Simulation summary

## quartz (silicon dioxide) (P3₂21), Al on the Si site paired with C on the Si site, charge 0, spin 1/2, about C1 symmetry, nucleus: Al with 4 O at 1.70 to 1.84 Å, part of the defect, 3.62 Å from the atom with the most spin
PBEsol on HSE06 geometries results
quadrupole coupling eQVzz/h of ²⁷Al: 12.7 MHz
net spin on the atom (in its Voronoi cell): 0.000 electrons

## bare TiN(100) versus amorphous SiO2 with 4.1 OH per nm², initial uptake of bis(cyclopentadienyl)ruthenium after the inhibitor acetic acid (100 Pa; a full layer wherever it stays), precursor at 10 Pa
transition-state theory on optB88-vdW//r2SCAN+rVV10 (no better than guessing on published processes) results
remark: r2SCAN+rVV10 missed its lab check on sticking probabilities; first steps on ideal surfaces, not a film's selectivity; one patch of a glass that a learned potential made; the limits are for a further step that takes 1 s or no time; the slab has a lower form; this approach missed its lab check on selectivity; uptake on SiO2 may be too high; uptake on TiN(100) may be too low
lower limit of log10 of the uptake rate on TiN(100) over that on SiO2 (150 °C): -10.7
upper limit of log10 of the uptake rate on TiN(100) over that on SiO2 (150 °C): -5.4